Calculations on AlB4Ca2Ga3O14 [R3] with r2SCAN meta-GGA yield a mixing enthalpy with respect to R-3c CaAl2B2O7 and R-3c CaGa2B2O7 of -0.381 meV atom⁻¹.